Simulation summary

[r2SCAN ΔSCF on r2SCAN+rVV10 geometries] bare monoclinic-phase HfO2 (-111) substrate, surface Hf atom (bonded to 6 O, and to Cl of the adsorbate; 1.4 Å below the adsorbate-free surface's top heavy atom) beside intact adsorbed Cl2, coverage 0.76 × 10¹⁴ cm⁻² (remark: its lab check passed, but had no case like this; at best metastable, as a reacted form is lower; less sure for a transition metal in a compound): Hf 4f7/2 binding energy shift relative to the substrate peak = 0.06 eV, Hf 4f7/2 CLS in the initial-state approximation, relative to the substrate peak = 0.01 eV, final-state contribution to the Hf 4f7/2 core-level shift relative to the substrate peak = 0.05 eV
[HSE06 ΔSCF on r2SCAN+rVV10 geometries] silylated SiO2 (α-cristobalite, (101) face) with 2.4 –OSi(CH₃)₃ and 2.4 residual OH per nm², Hf atom (in a molecule with no bond to the surface; bonded to 4 N) of intact adsorbed Hf(NEt2)4, coverage 0.61 × 10¹⁴ cm⁻² (remark: not checked against measurements; one of several forms of this termination; less sure for a transition metal in a compound): core-level Hf 4f7/2 binding-energy shift (relative to Hf bonded to 4 N in gaseous Hf(NEt2)4) = -0.61 eV
[RPBE ΔSCF on r2SCAN+rVV10 geometries] half-monolayer (2×1) phase of O in triply coordinated sites on Mo(110), Hf atom (in C9H24HfN3; bonded to 3 N, and to 2 O of the surface) of reacted Hf(NEtMe)4 (split into C9H24HfN3 (on Mo and O) and C3H8N (on Mo)), coverage 0.55 × 10¹⁴ cm⁻² (remark: not checked against measurements; other products may be lower; less sure for a transition metal in a compound): core-level Hf 4f7/2 binding-energy shift (relative to Hf bonded to 4 N in gaseous Hf(NEtMe)4, after adding the adsorbate-free surface's work function) = 0.43 eV
[PBEsol ΔSCF on r2SCAN+rVV10 geometries] clean (111) surface of Cu2O, Hf atom (bonded to 3 N and 5 C, and to O of the surface) of intact adsorbed HfCp(NMe2)3, coverage 0.81 × 10¹⁴ cm⁻² (remark: not checked against measurements; another termination may be more stable; the surface is metastable, as it has a lower form; partly dissociated, with a bond stretched by over 18%; less sure, as electrons probably drifted into a level that the hole pulls down; less sure for a transition metal in a compound): ΔE_B(Hf 4f7/2) vs. gas-phase CpHf[N(CH3)2]3 (Hf bonded to 3 N and 5 C) = 0.81 eV
[HSE06 ΔSCF on r2SCAN+rVV10 geometries] (0001) face of beta-Si3N4 bearing 6.0 NH2 and 6.0 NH species per square nanometre, Hf atom (in a molecule with no bond to the surface; bonded to 2 Cl and 10 C) of intact adsorbed HfCp2Cl2, coverage 0.67 × 10¹⁴ cm⁻² (remark: not checked against measurements; less sure for a transition metal in a compound): core-level Hf 4f7/2 binding-energy shift (relative to Hf bonded to 2 Cl and 10 C in gaseous HfCp2Cl2) = -1.15 eV
[HSE06 ΔSCF on r2SCAN+rVV10 geometries] hydroxylated α-Al2O3(0001), with 15.3 bridging OH per nm², Hf atom (in Cl2Hf; bonded to 2 Cl, and to 3 O of the surface) of the adsorbed product of the step O-H* + O-HfCl3* → (O)2HfCl2* + HCl (earlier: HfCl4 binds at O-H and loses Cl as HCl), coverage 0.73 per nm² (remark: not checked against measurements; the product may have lower forms; less sure for a transition metal in a compound): Hf 4f7/2 BE shift from Hf with 4 bonded Cl neighbors in HfCl4 vapor = -3.59 eV
[RPBE ΔSCF on r2SCAN+rVV10 geometries] bare, unpassivated (001) surface of the C54 polymorph of TiSi2, Hf atom (in C6H18HfN3; bonded to 3 N, and to 2 Si of the surface) of reacted HfCp(NMe2)3 (split into C6H18HfN3 (on Si and Ti) and C5H5 (on Ti)), coverage 0.64 × 10¹⁴ cm⁻² (remark: not checked against measurements; the thin slab distorts; the surface is metastable, as it has a lower form; other products may be lower; less sure for a transition metal in a compound): core-level Hf 4f7/2 binding-energy shift (relative to Hf bonded to 3 N and 5 C in gaseous HfCp(NMe2)3, after adding the adsorbate-free surface's work function) = -1.80 eV
[HSE06 ΔSCF on r2SCAN+rVV10 geometries] hydroxylated wurtzite ZnO(10-10) (OH_t 3.0 nm⁻², OH_br 3.0 nm⁻², H2O 3.0 nm⁻²), Hf atom (in C6H18HfN3; bonded to 3 N, and to 2 O of the surface) of the adsorbed product of the step O-H* + Hf(NMe2)4 → O-Hf(NMe2)3* + HNMe2, coverage 0.75 × 10¹⁴ cm⁻² (remark: not checked against measurements; the product may have lower forms; less sure for a transition metal in a compound): Hf 4f7/2 chemical shift ΔE_B relative to Hf with 4 N nearest neighbours in Hf(NMe2)4 vapour = -0.23 eV